First-principles data

orthorhombic AgInSnSe2S2 (Imma)
functional: DD-r2SCANH with spin-orbit coupling
difference between the lowest direct and fundamental band gaps (E_dir − E_g) in DD-r2SCANH: 0.02 eV

B4 MgS
functional: DD-r2SCANH
difference between the lowest direct and fundamental band gaps (E_dir − E_g) in DD-r2SCANH: 0.00 eV

BiBAsO3(BO3) (P213)
functional: DD-r2SCANH with spin-orbit coupling
difference between the lowest direct and fundamental band gaps (E_dir − E_g) in DD-r2SCANH: 0.03 eV

Al4Sb3As (P-43m)
functional: DD-r2SCANH with spin-orbit coupling
difference between the lowest direct and fundamental band gaps (E_dir − E_g) in DD-r2SCANH: 0.15 eV